the gas-phase protolysis AlF3 + CH3C(O)OH → Al(CH3C(O)O)F2 + HF
functional: PW6B95-D3(BJ)//ωB97X-D3(BJ)
reaction enthalpy at 298 K: -52.4 kJ/mol

amorphous phase of SnO2, one Ar atom, at one cell's bottleneck, in a ring of 5 Sn and 5 O atoms, centred 1.59 Å from the nearest atom of the undisturbed glass, closest contact Ar to O 2.43 Å
functional: r²SCAN+rVV10
remark: a learned potential made the glass; bonds of the glass change; a lower path may be missing
length of the hop over the barrier: 5.6 Å
largest net move of an atom of the glass in the hop over the barrier: 1.2 Å
barrier of that single hop from its shallower side (at coarser settings): 2.26 eV
barrier of that single hop from its deeper side (at coarser settings): 3.20 eV